Q: What does r2SCAN+rVV10 give for Cl5Sc [P2/m]?
A: The main component V_zz of the EFG tensor at Sc is 1.52 ×10²¹ V/m², the asymmetry parameter of the electric field gradient at Sc is 0.94, the magnitude of C_Q(Sc) is 8.08 MHz and the position of the highest-frequency peak in the scandium NQR spectrum is 1.57 MHz.